Simulation summary

Formula; Space group; System; Functional; Elastic strain energy [meV atom⁻¹]; ⟨σ∥⟩ (tension positive) [GPa]
Mg2GeSiO6; R3; +1% biaxial strain in the (0001) plane; MACE-MPA-0 (machine-learned potential); 2.790; 4.608